First-principles data

rhombohedral Ag2Co3F8 in R-3m / rev-vdW-DF2 / largest on-site spin moment: 2.664 μ_B